DFT results

Crystal, Symmetry, Case, Functional, Remark, (0/-1) charge transition level above the VBM at -1.5% hydrostatic volume change [eV], (0/-1) charge transition level above the VBM at +1.5% hydrostatic volume change [eV], ε(0/-1) − E_VBM at -2% biaxial (001) strain [eV], ε(0/-1) − E_VBM at +2% biaxial (001) strain [eV], "(0/-1) charge transition level above the VBM at -1% strain under uniaxial stress along [100], most favorable defect orientation [eV]", "(0/-1) charge transition level above the VBM at +1% strain under uniaxial stress along [100], most favorable defect orientation [eV]"
4H-silicon carbide, P63mc, "Al-Be pair (Al_Si–Be_Si), ground-state configuration in each charge state", HSE06, the spin is unsure; its two charges lie on unlike sites or axes; not checked against measurements, 0.314, 0.307, 0.212, 0.314, 0.227, 0.296